* the aqueous cleavage of the Si-O bond of Si(OH)2F-OSiH3 (a cluster model of SiO2) by HF, 1 further explicit water, etchant at 1 mol/L, associative path: ωB97M-V/SMD//B3LYP-D4 (remark: this method missed its lab check; the change with temperature is unreliable) Gibbs free energy of activation ΔG‡ at 80 °C for the greatest climb from the reactants or any previously reached minimum 67.2 kJ mol⁻¹, log10 of the per-bond transition state theory rate in s⁻¹ at 80 °C in 1 M etchant 2.9
* amorphous ternary oxide containing indium and gallium in a mole ratio of 1 to 5, O atom (bonded to 2 In and 1 Ga; 2.51 Å from the defect) at interstitial H (charge +1; as a hydroxyl; nearest metals Ga at 2.3 Å, Ga at 2.5 Å, Ga at 2.6 Å, Ga at 2.7 Å and Ga at 2.9 Å): r²SCAN (remark: not checked against measurements; a learned potential made the glass; without the cell's charged background, about 0.2 eV higher per unit of positive charge; with the core hole its sign may differ) O 1s binding energy shift in the initial-state approximation, relative to the O mean in the pristine film -0.54 eV, O 1s binding energy shift without final-state effects, relative to the same atom in the absence of the defect 0.14 eV
* O vacancy with added N near the interface of orthorhombic Hf0.5Zr0.5O2(100) on amorphous Al2O3, 0.0 Å into the a-Al2O3 from interface 1: HSE06 (remark: one site in one model; includes a wider rearrangement of the stack; this method missed its lab check) trap level Et(+4/+2) referenced to EV of orthorhombic Hf0.5Zr0.5O2 1.64 eV
* MoS2, recoiling S atom, 2H polytype, bonded to 3 Mo, 150-atom cell at 0 K, at r2SCAN+rVV10's lattice, kicked along [0.8 -1 0.2 -0.14], 60° from pointing at a bonded neighbour, on a line that passes 1.4 Å from the S atom 2.8 Å ahead, one trajectory after a recoil of 13.1 eV: r2SCAN molecular dynamics primary knock-on atom (PKA) kinetic energy Ek at a simulation time of 3.82 fs 12.47 eV, primary knock-on atom (PKA) kinetic energy Ek at a simulation time of 5.12 fs 12.03 eV, primary knock-on atom (PKA) kinetic energy Ek at a simulation time of 7.79 fs 10.93 eV, primary knock-on atom (PKA) kinetic energy Ek at a simulation time of 12.08 fs 9.04 eV, primary knock-on atom (PKA) kinetic energy Ek at a simulation time of 18.51 fs 6.94 eV, primary knock-on atom (PKA) kinetic energy Ek at a simulation time of 27.61 fs 5.60 eV
* Al(CH3)2 adsorbed on Al/Ni-terminated NiAl(110) precovered with 3.0 (EtCp) per nm², 1.64 nm² cell: rev-vdW-DF2 d_min(Al–Ni), adsorbate Al to surface Ni 2.46 Å, minimum Al(ads)-Al(surf) bond distance 2.87 Å, longest aluminum-carbon bond length in the adsorbate 2.01 Å, longest carbon-hydrogen bond length in the adsorbate 1.11 Å
* m-HfO2(001) on a-SiO2, Hf atom (bonded to 6 O at 2.05 to 2.32 Å and 1 Si at 2.82 Å; 1.9 Å from the defect's centre; 1.0 Å into the monoclinic HfO2 from the interface) at an O vacancy (charge 0; 0.6 Å into the amorphous SiO2 from the interface) in a stack: r2SCAN ΔSCF on HSE06 geometries (remark: atoms' shifts narrowly missed their lab check; one small model of the interface; the frozen core made Hf's shifts 21% too large in test molecules) ΔBE (Hf 4f, same atom, with defect minus without) -0.09 eV
* amorphous ternary oxide containing gallium and zinc in a mole ratio of 1 to 2, Zn atom (neighbours O at 1.96, 2.01 and 2.05 Å; H at 1.70 Å; nearest metal Zn at 2.90 Å; 1.7 Å from the defect) at an O vacancy holding two H (charge 0; as two H on metals; the missing O was bonded to 4 Zn; nearest metals Zn at 1.6 Å, Zn at 1.8 Å, Zn at 2.3 Å, Zn at 2.6 Å and Zn at 3.4 Å): r2SCAN ΔSCF (remark: not checked against measurements; a learned potential made the glass) Zn 2p core-level binding energy shift relative to the Zn average in the defect-free film 0.38 eV
* Si2Cl6 adsorbed on Si-terminated TaSi2(10-12) precovered with 6.5 CH3O per nm², 1.53 nm² cell: rev-vdW-DF2 total net Bader charge summed over the adsorbate atoms 0.00 e, work function change upon adsorption, ΔΦ 0.07 eV, top harmonic vibrational frequency of the adsorbed species 594 1/cm
* rock-salt MgO, complex formed by Ti replacing Mg and F replacing O, charge 0, spin 3/2, about Cs symmetry, nucleus: O with 6 Mg at 2.09 to 2.11 Å, 3.58 Å from the atom with the most spin: HSE06 PAW-sphere p spin population of the atom 0.014 electrons
* amorphous ternary oxide containing indium and zinc in a mole ratio of 1 to 1, O atom (neighbours Zn at 1.92 Å (which has 4 O), Zn at 2.00 Å (5 O), In at 2.09 Å (5 O), Zn at 2.16 Å (6 O)), pristine, quenched model 6, 1 eV broadening, energies calibrated against the measured ZnO peak: r2SCAN with a full core hole (remark: such values missed their lab check; a learned potential made the glass) X-ray absorption onset E_onset at the O K edge (0.25 Mb criterion) 532.14 eV, O K-edge XAS centroid (528–548 eV) 538.30 eV, E_peak (O K-edge XAS, peak 1 of 2) 535.2 eV, O K-edge absorption peak energy (2nd of 2 peaks) 537.6 eV
* fluorinated bixbyite In2O3(111) with 3.4 F/nm², ligand transfer F* + Al(CH3)3 → CH3* + AlF(CH3)2, which hands CH3 to a top In atom (originally bonded to 3 O and 3 F; already with 2 CH3 in place of as many F; already 2.7 Å from its original site), 1.78 nm² surface cell: RPBE//r2SCAN+rVV10 (remark: not checked against measurements; other bonds change too) reaction energy from the separated reactants to the separated products -0.63 eV, energy change from the separated reactants to the products as adsorbed, desorption not included -2.08 eV, desorption energy of the gaseous reaction product 1.45 eV
* one Sr atom on free-standing monolayer InSe with one Se vacancy in the upper face, at the transition state for passing through: r2SCAN+rVV10 Bader charge on the Sr atom 1.37 e, site-projected moment of Sr (Hirshfeld scheme) 0.00 Bohr magnetons, M_tot 0.0 Bohr magnetons, nearest-neighbor Sr–Se distance 3.02 Å, nearest-neighbor Sr–In distance 3.07 Å, sheet distortion energy (E_dist) 4.27 eV